With RPBE, we obtain for MgNiGe (Pnma, no. 62) (remark: not checked against measurements) a ballistic-limit conductance per cross-sectional area, current crossing the (001) plane of 0.479 ×10¹⁵ S/m², a ballistic-limit conductance per cross-sectional area, current crossing the (100) plane of 0.402 ×10¹⁵ S/m², a ballistic-limit conductance per cross-sectional area, current crossing the (010) plane of 0.632 ×10¹⁵ S/m², a ballistic-limit conductance per cross-sectional area, current crossing the (110) plane of 0.579 ×10¹⁵ S/m², a ballistic-limit conductance per cross-sectional area, current crossing the (101) plane of 0.464 ×10¹⁵ S/m² and a ballistic-limit conductance per cross-sectional area, current crossing the (011) plane of 0.614 ×10¹⁵ S/m².
With r2SCAN+SOC, we obtain for BaTaSe3 (P63/mmc, no. 194) (cell and coordinates from the r²SCAN meta-GGA) (remark: without dispersion, so weakly bound layers or chains may lie too far apart) a ballistic-limit conductance per cross-sectional area, current crossing the (0001) plane of 0.201 ×10¹⁵ S/m², a ballistic-limit conductance per cross-sectional area, current crossing the (10-10) plane of 0.0993 ×10¹⁵ S/m², a ballistic-limit conductance per cross-sectional area, current crossing the (11-20) plane of 0.102 ×10¹⁵ S/m² and a ballistic-limit conductance per cross-sectional area, current crossing the (10-11) plane of 0.170 ×10¹⁵ S/m².
With r2SCAN+SOC, we obtain for bcc Ca (remark: not checked against measurements; the lattice has imaginary phonons at 295 K in one or more functionals) a ballistic-limit conductance per cross-sectional area, current crossing the (001) plane of 0.698 ×10¹⁵ S/m², a ballistic-limit conductance per cross-sectional area, current crossing the (110) plane of 0.682 ×10¹⁵ S/m², a ballistic-limit conductance per cross-sectional area, current crossing the (111) plane of 0.657 ×10¹⁵ S/m² and an average Sharvin conductance per unit area over all plane orientations of 0.683 ×10¹⁵ S/m².
Calculations on delta-ZrH2 (cell and coordinates from the r²SCAN meta-GGA) with DFT-PBEsol (remark: the lattice has imaginary phonons at 295 K in one or more functionals) yield a ballistic-limit conductance per cross-sectional area, current crossing the (001) plane of 0.541 ×10¹⁵ S/m², a ballistic-limit conductance per cross-sectional area, current crossing the (110) plane of 0.566 ×10¹⁵ S/m² and a ballistic-limit conductance per cross-sectional area, current crossing the (111) plane of 0.576 ×10¹⁵ S/m².
Calculations on orthorhombic NiSi (Pnma, no. 62) with DFT-PBEsol (remark: not checked against measurements) yield a ballistic-limit conductance per cross-sectional area, current crossing the (001) plane of 0.508 ×10¹⁵ S/m², a ballistic-limit conductance per cross-sectional area, current crossing the (100) plane of 0.631 ×10¹⁵ S/m², a ballistic-limit conductance per cross-sectional area, current crossing the (010) plane of 0.570 ×10¹⁵ S/m², a ballistic-limit conductance per cross-sectional area, current crossing the (110) plane of 0.607 ×10¹⁵ S/m², a ballistic-limit conductance per cross-sectional area, current crossing the (101) plane of 0.622 ×10¹⁵ S/m² and a ballistic-limit conductance per cross-sectional area, current crossing the (011) plane of 0.565 ×10¹⁵ S/m².
Calculations on BaAg (Pnma, no. 62) (r2SCAN-relaxed structure, b < c < a) with DFT (r2SCAN) yield a ballistic-limit conductance per cross-sectional area, current crossing the (111) plane of 0.272 ×10¹⁵ S/m².
With DFT (r2SCAN), we obtain for NbNiB2 (Pnma, no. 62) (after r2SCAN structural relaxation, unit cell with b < a < c) a ballistic-limit conductance per cross-sectional area, current crossing the (111) plane of 0.347 ×10¹⁵ S/m².
Calculations on Cu3AsS4 (P-43m, no. 215) (cell and coordinates from the r²SCAN meta-GGA) with LAK yield a ballistic-limit conductance per cross-sectional area, current crossing the (001) plane of 0.152 ×10¹⁵ S/m², a ballistic-limit conductance per cross-sectional area, current crossing the (110) plane of 0.157 ×10¹⁵ S/m² and a ballistic-limit conductance per cross-sectional area, current crossing the (111) plane of 0.153 ×10¹⁵ S/m².
With DFT-PBEsol, we obtain for Lu3Pd2Ga9 (Immm, no. 71) (r2SCAN-optimized geometry with lattice parameters a < b < c) a ballistic-limit conductance per cross-sectional area, current crossing the (001) plane of 0.183 ×10¹⁵ S/m², a ballistic-limit conductance per cross-sectional area, current crossing the (100) plane of 0.233 ×10¹⁵ S/m², a ballistic-limit conductance per cross-sectional area, current crossing the (010) plane of 0.208 ×10¹⁵ S/m², a ballistic-limit conductance per cross-sectional area, current crossing the (110) plane of 0.241 ×10¹⁵ S/m², a ballistic-limit conductance per cross-sectional area, current crossing the (101) plane of 0.227 ×10¹⁵ S/m² and a ballistic-limit conductance per cross-sectional area, current crossing the (011) plane of 0.219 ×10¹⁵ S/m².
Calculations on LaRhIn (P-62m, no. 189) (cell and coordinates from the r²SCAN meta-GGA) with LAK yield a ballistic-limit conductance per cross-sectional area, current crossing the (0001) plane of 0.495 ×10¹⁵ S/m², a ballistic-limit conductance per cross-sectional area, current crossing the (10-10) plane of 0.335 ×10¹⁵ S/m², a ballistic-limit conductance per cross-sectional area, current crossing the (11-20) plane of 0.340 ×10¹⁵ S/m² and a ballistic-limit conductance per cross-sectional area, current crossing the (10-11) plane of 0.485 ×10¹⁵ S/m².
Calculations on LuRu (Pm-3m, no. 221) (cell and coordinates from the r²SCAN meta-GGA) with DFT (r2SCAN) yield a ballistic-limit conductance per cross-sectional area, current crossing the (001) plane of 0.984 ×10¹⁵ S/m², a ballistic-limit conductance per cross-sectional area, current crossing the (110) plane of 1.09 ×10¹⁵ S/m² and a ballistic-limit conductance per cross-sectional area, current crossing the (111) plane of 1.11 ×10¹⁵ S/m².
With RPBE, we obtain for YNi4Si (Cmmm, no. 65) (cell chosen so that a < b) (remark: not checked against measurements) a ballistic-limit conductance per cross-sectional area, current crossing the (111) plane of 0.640 ×10¹⁵ S/m² and an average Sharvin conductance per unit area over all plane orientations of 0.648 ×10¹⁵ S/m².
Calculations on ZrNiSb (Pnma, no. 62) (after r2SCAN structural relaxation, unit cell with b < a < c) with DFT (r2SCAN) yield a ballistic-limit conductance per cross-sectional area, current crossing the (001) plane of 0.281 ×10¹⁵ S/m², a ballistic-limit conductance per cross-sectional area, current crossing the (100) plane of 0.427 ×10¹⁵ S/m², a ballistic-limit conductance per cross-sectional area, current crossing the (010) plane of 0.332 ×10¹⁵ S/m², a ballistic-limit conductance per cross-sectional area, current crossing the (110) plane of 0.346 ×10¹⁵ S/m², a ballistic-limit conductance per cross-sectional area, current crossing the (101) plane of 0.383 ×10¹⁵ S/m² and a ballistic-limit conductance per cross-sectional area, current crossing the (011) plane of 0.323 ×10¹⁵ S/m².
Calculations on ScZn2 (P63/mmc) (r2SCAN structure) with LAK yield a ballistic-limit conductance per cross-sectional area, current crossing the (0001) plane of 0.412 ×10¹⁵ S/m², a ballistic-limit conductance per cross-sectional area, current crossing the (10-10) plane of 0.501 ×10¹⁵ S/m², a ballistic-limit conductance per cross-sectional area, current crossing the (11-20) plane of 0.504 ×10¹⁵ S/m² and a ballistic-limit conductance per cross-sectional area, current crossing the (10-11) plane of 0.491 ×10¹⁵ S/m².
With DFT-PBEsol, we obtain for YGe3 (Cmcm, no. 63) (after r2SCAN structural relaxation, unit cell with c < a < b) a ballistic-limit conductance per cross-sectional area, current crossing the (001) plane of 0.578 ×10¹⁵ S/m², a ballistic-limit conductance per cross-sectional area, current crossing the (100) plane of 0.545 ×10¹⁵ S/m², a ballistic-limit conductance per cross-sectional area, current crossing the (010) plane of 0.246 ×10¹⁵ S/m², a ballistic-limit conductance per cross-sectional area, current crossing the (110) plane of 0.540 ×10¹⁵ S/m², a ballistic-limit conductance per cross-sectional area, current crossing the (101) plane of 0.534 ×10¹⁵ S/m² and a ballistic-limit conductance per cross-sectional area, current crossing the (011) plane of 0.571 ×10¹⁵ S/m².
With r2SCAN+SOC, we obtain for Heusler MgNi2In (remark: not checked against measurements) a ballistic-limit conductance per cross-sectional area, current crossing the (001) plane of 0.952 ×10¹⁵ S/m², a ballistic-limit conductance per cross-sectional area, current crossing the (110) plane of 0.976 ×10¹⁵ S/m², a ballistic-limit conductance per cross-sectional area, current crossing the (111) plane of 1.02 ×10¹⁵ S/m² and an average Sharvin conductance per unit area over all plane orientations of 0.981 ×10¹⁵ S/m².
With DFT (r2SCAN), we obtain for B20 RhSn (cell and coordinates from the r²SCAN meta-GGA) a ballistic-limit conductance per cross-sectional area, current crossing the (001) plane of 0.159 ×10¹⁵ S/m², a ballistic-limit conductance per cross-sectional area, current crossing the (110) plane of 0.160 ×10¹⁵ S/m² and a ballistic-limit conductance per cross-sectional area, current crossing the (111) plane of 0.162 ×10¹⁵ S/m².
Calculations on Li7Sn2 (Cmmm, no. 65) (after r2SCAN structural relaxation, unit cell with c < a < b) with DFT (r2SCAN) yield a ballistic-limit conductance per cross-sectional area, current crossing the (111) plane of 0.195 ×10¹⁵ S/m².
Calculations on CaNiGa2 (Cmcm, no. 63) (r²SCAN meta-GGA geometry, axes labelled b, c, a from longest to shortest) with LAK yield a ballistic-limit conductance per cross-sectional area, current crossing the (001) plane of 0.684 ×10¹⁵ S/m², a ballistic-limit conductance per cross-sectional area, current crossing the (100) plane of 0.611 ×10¹⁵ S/m², a ballistic-limit conductance per cross-sectional area, current crossing the (010) plane of 0.416 ×10¹⁵ S/m², a ballistic-limit conductance per cross-sectional area, current crossing the (110) plane of 0.597 ×10¹⁵ S/m², a ballistic-limit conductance per cross-sectional area, current crossing the (101) plane of 0.629 ×10¹⁵ S/m² and a ballistic-limit conductance per cross-sectional area, current crossing the (011) plane of 0.638 ×10¹⁵ S/m².
With r2SCAN+SOC, we obtain for La3Ni3Zn (Cmcm) (r2SCAN structure, axes a < b < c) a ballistic-limit conductance per cross-sectional area, current crossing the (001) plane of 0.323 ×10¹⁵ S/m², a ballistic-limit conductance per cross-sectional area, current crossing the (100) plane of 0.431 ×10¹⁵ S/m², a ballistic-limit conductance per cross-sectional area, current crossing the (010) plane of 0.284 ×10¹⁵ S/m², a ballistic-limit conductance per cross-sectional area, current crossing the (110) plane of 0.414 ×10¹⁵ S/m², a ballistic-limit conductance per cross-sectional area, current crossing the (101) plane of 0.428 ×10¹⁵ S/m² and a ballistic-limit conductance per cross-sectional area, current crossing the (011) plane of 0.317 ×10¹⁵ S/m².
Calculations on ZrIr (Cmcm, no. 63) with hybrid DFT (HSE06) (remark: not checked against measurements) yield a ballistic-limit conductance per cross-sectional area, current crossing the (111) plane of 0.522 ×10¹⁵ S/m² and an average Sharvin conductance per unit area over all plane orientations of 0.406 ×10¹⁵ S/m².
With DFT-PBEsol, we obtain for YRh2Si2 (I4/mmm, no. 139) (remark: not checked against measurements) a ballistic-limit conductance per cross-sectional area, current crossing the (001) plane of 0.604 ×10¹⁵ S/m², a ballistic-limit conductance per cross-sectional area, current crossing the (100) plane of 0.431 ×10¹⁵ S/m², a ballistic-limit conductance per cross-sectional area, current crossing the (110) plane of 0.420 ×10¹⁵ S/m², a ballistic-limit conductance per cross-sectional area, current crossing the (101) plane of 0.458 ×10¹⁵ S/m², a ballistic-limit conductance per cross-sectional area, current crossing the (111) plane of 0.445 ×10¹⁵ S/m² and an average Sharvin conductance per unit area over all plane orientations of 0.492 ×10¹⁵ S/m².
With RPBE, we obtain for LiCu2Si (Fm-3m, no. 225) (remark: not checked against measurements) a ballistic-limit conductance per cross-sectional area, current crossing the (001) plane of 0.801 ×10¹⁵ S/m², a ballistic-limit conductance per cross-sectional area, current crossing the (110) plane of 0.790 ×10¹⁵ S/m², a ballistic-limit conductance per cross-sectional area, current crossing the (111) plane of 0.810 ×10¹⁵ S/m² and an average Sharvin conductance per unit area over all plane orientations of 0.800 ×10¹⁵ S/m².
Calculations on SrAuCd (Pnma) (r2SCAN structure, axes b < a < c) with DFT (r2SCAN) yield a ballistic-limit conductance per cross-sectional area, current crossing the (001) plane of 0.359 ×10¹⁵ S/m², a ballistic-limit conductance per cross-sectional area, current crossing the (100) plane of 0.349 ×10¹⁵ S/m², a ballistic-limit conductance per cross-sectional area, current crossing the (010) plane of 0.438 ×10¹⁵ S/m², a ballistic-limit conductance per cross-sectional area, current crossing the (110) plane of 0.451 ×10¹⁵ S/m², a ballistic-limit conductance per cross-sectional area, current crossing the (101) plane of 0.354 ×10¹⁵ S/m² and a ballistic-limit conductance per cross-sectional area, current crossing the (011) plane of 0.438 ×10¹⁵ S/m².
Calculations on Li7Pb2 (P-3m1, no. 164) (cell and coordinates from the r²SCAN meta-GGA) with LAK yield a ballistic-limit conductance per cross-sectional area, current crossing the (0001) plane of 0.234 ×10¹⁵ S/m², a ballistic-limit conductance per cross-sectional area, current crossing the (10-10) plane of 0.351 ×10¹⁵ S/m², a ballistic-limit conductance per cross-sectional area, current crossing the (11-20) plane of 0.346 ×10¹⁵ S/m² and a ballistic-limit conductance per cross-sectional area, current crossing the (10-11) plane of 0.332 ×10¹⁵ S/m².
Calculations on ε-Ti2N (cell and coordinates from the r²SCAN meta-GGA) with LAK yield a ballistic-limit conductance per cross-sectional area, current crossing the (001) plane of 0.822 ×10¹⁵ S/m², a ballistic-limit conductance per cross-sectional area, current crossing the (100) plane of 0.426 ×10¹⁵ S/m², a ballistic-limit conductance per cross-sectional area, current crossing the (110) plane of 0.422 ×10¹⁵ S/m², a ballistic-limit conductance per cross-sectional area, current crossing the (101) plane of 0.744 ×10¹⁵ S/m² and a ballistic-limit conductance per cross-sectional area, current crossing the (111) plane of 0.695 ×10¹⁵ S/m².
With DFT (r2SCAN), we obtain for CaAu5 (F-43m) (r2SCAN structure) a ballistic-limit conductance per cross-sectional area, current crossing the (001) plane of 0.375 ×10¹⁵ S/m², a ballistic-limit conductance per cross-sectional area, current crossing the (110) plane of 0.379 ×10¹⁵ S/m² and a ballistic-limit conductance per cross-sectional area, current crossing the (111) plane of 0.381 ×10¹⁵ S/m².
Calculations on Tl2PdSe2 (Pbam, no. 55) (after r2SCAN structural relaxation, unit cell with c < a < b) with DFT-PBEsol (remark: without dispersion, so weakly bound layers or chains may lie too far apart; it has a gap, or nearly one, in some functional, so may be no metal) yield a ballistic-limit conductance per cross-sectional area, current crossing the (111) plane of 0.0566 ×10¹⁵ S/m².
Calculations on Mo2OsB2 (Pnnm, no. 58) (after r2SCAN structural relaxation, unit cell with c < a < b) with r2SCAN+SOC yield a ballistic-limit conductance per cross-sectional area, current crossing the (001) plane of 0.671 ×10¹⁵ S/m², a ballistic-limit conductance per cross-sectional area, current crossing the (100) plane of 0.405 ×10¹⁵ S/m², a ballistic-limit conductance per cross-sectional area, current crossing the (010) plane of 0.489 ×10¹⁵ S/m², a ballistic-limit conductance per cross-sectional area, current crossing the (110) plane of 0.449 ×10¹⁵ S/m², a ballistic-limit conductance per cross-sectional area, current crossing the (101) plane of 0.633 ×10¹⁵ S/m² and a ballistic-limit conductance per cross-sectional area, current crossing the (011) plane of 0.656 ×10¹⁵ S/m².
Calculations on orthorhombic MoB with DFT-PBEsol (remark: not checked against measurements) yield a ballistic-limit conductance per cross-sectional area, current crossing the (111) plane of 1.07 ×10¹⁵ S/m² and an average Sharvin conductance per unit area over all plane orientations of 1.06 ×10¹⁵ S/m².
Calculations on BaIn2 (Imma, no. 74) (r2SCAN-optimized geometry with lattice parameters a < b < c) with LAK yield a ballistic-limit conductance per cross-sectional area, current crossing the (111) plane of 0.122 ×10¹⁵ S/m².
Calculations on tetra-auricupride (CuAu) with TASK (remark: not checked against measurements; the lattice has imaginary phonons at 295 K in one or more functionals) yield a ballistic-limit conductance per cross-sectional area, current crossing the (001) plane of 0.864 ×10¹⁵ S/m², a ballistic-limit conductance per cross-sectional area, current crossing the (100) plane of 1.02 ×10¹⁵ S/m², a ballistic-limit conductance per cross-sectional area, current crossing the (110) plane of 0.970 ×10¹⁵ S/m², a ballistic-limit conductance per cross-sectional area, current crossing the (101) plane of 0.930 ×10¹⁵ S/m², a ballistic-limit conductance per cross-sectional area, current crossing the (111) plane of 0.982 ×10¹⁵ S/m² and an average Sharvin conductance per unit area over all plane orientations of 0.955 ×10¹⁵ S/m².